* MnNiTe₄ [P2/m]: LDA density of states within about 0.4 eV of the Fermi level 0.698 states/eV per atom, spin polarisation near the Fermi level -17.25 %, largest spin moment on one atom 2.799 μB
* B₂Co₂Nb [Fmmm]: r²SCAN density of states within about 0.4 eV of the Fermi level 0.552 states/eV per atom